Calculations on a neutral Li interstitial in Ge2Si (P21) (24-atom cell, Si-rich) with DFT-PBEsol yield a defect formation enthalpy ΔHf of 0.46 eV.

Calculations on a neutral C vacancy (V_C) in Hf4AuC2S (P-6m2, No. 187) (vs. pure elements, 32 atoms/cell) with DFT-HSE06 (remark: doubtful: it includes the strain energy of another functional's geometry) yield a defect formation enthalpy ΔHf of 2.96 eV.

Calculations on a neutral Pd vacancy (V_Pd) (site 1 of 5) in Pd14AuBi (P4/mmm, No. 123) (vs. pure elements, 32 atoms/cell) with PET-OMat-S (machine-learned potential) yield a defect formation enthalpy ΔHf of 0.97 eV.

With r²SCAN+rVV10, we obtain for a neutral Fe vacancy (V_Fe) in Ca2FeIrO6 (C2/m, No. 12) (vs. pure elements, 40 atoms/cell) (remark: not the ground state) a defect formation enthalpy ΔHf of 4.80 eV.

With DFT-PBEsol, we obtain for a neutral O vacancy (V_O) (site 1 of 3) in YCrO4F (C2/m, No. 12) (vs. pure elements, 28 atoms/cell) a defect formation enthalpy ΔHf of 3.83 eV.

Calculations on a neutral O vacancy (V_O) (next to 2 Fe) in Sr3Fe2SnO9 (P-3, No. 147) (vs. pure elements, 45 atoms/cell) with r²SCAN+rVV10 (remark: doubtful: it includes the strain energy of another functional's geometry) yield a defect formation enthalpy ΔHf of 1.20 eV.

With DFT-r2SCAN, we obtain for a neutral Zr-on-Cr antisite (11-fold site) in ZrCr6P4 (P-6m2) (33-atom cell, from the pure elements) (remark: doubtful: the cells may be in different spin or electronic states, so their differences needn't come from the stated change) a defect formation enthalpy ΔHf of -2.37 eV.

With SevenNet-0 (machine-learned potential), we obtain for a neutral interstitial O atom (O_i) in YGaI4 (C2/m, No. 12) (vs. pure elements, 36 atoms/cell) (remark: doubtful: it includes the strain energy of another functional's geometry) a defect formation enthalpy ΔHf of -2.21 eV.

With DFT-HSE06, we obtain for a neutral Sc antisite on the Pd site (Sc_Pd) in ScPdP (P31m, No. 157) (vs. pure elements, 27 atoms/cell) (remark: doubtful: it includes the strain energy of another functional's geometry) a defect formation enthalpy ΔHf of 1.35 eV.

With TM, we obtain for a neutral Al antisite on the Y site (Al_Y) (12-fold site) in Y3Co2Al9 (C2/m, No. 12) (vs. pure elements, 28 atoms/cell) (remark: doubtful: it includes the strain energy of another functional's geometry) a defect formation enthalpy ΔHf of 2.87 eV.

With GAM, we obtain for a neutral Ti antisite on the Sr site (Ti_Sr) in Sr4TaTi3O12 (Im-3m, No. 229) (vs. pure elements, 40 atoms/cell) (remark: doubtful: it includes the strain energy of another functional's geometry) a defect formation enthalpy ΔHf of 5.60 eV.

With MACE-MPA-0 (machine-learned potential), we obtain for a neutral Pd vacancy in MnFe5Pd2 (Pmmm) (32-atom cell, from the pure elements) a defect formation enthalpy ΔHf of 1.65 eV.

Calculations on a neutral Pd vacancy (site 1 of 3) in Sr2MgPd4Sb3 (P-4m2) (30-atom cell, from the pure elements) with DFT (LDA) (remark: doubtful: it includes the strain energy of another functional's geometry) yield a defect formation enthalpy ΔHf of 1.26 eV.

Calculations on a neutral O vacancy (V_O) (site 1 of 2) in Li2TaO3 (C2/m, No. 12) (vs. pure elements, 36 atoms/cell) with MACE-MPA-0 (machine-learned potential) yield a defect formation enthalpy ΔHf of 5.81 eV.

Calculations on a neutral Ti antisite on the Ta site (Ti_Ta) in Ti2Ta3Ge3 (P6_3/mcm, No. 193) (vs. pure elements, 32 atoms/cell) with DFT-HSE06 (remark: doubtful: it includes the strain energy of another functional's geometry) yield a defect formation enthalpy ΔHf of -0.92 eV.

Calculations on a neutral O vacancy (site 2 of 3) in SrPbSn2O6 (Imm2) (30-atom cell, from the pure elements) with SevenNet-0 (machine-learned potential) yield a defect formation enthalpy ΔHf of 3.82 eV.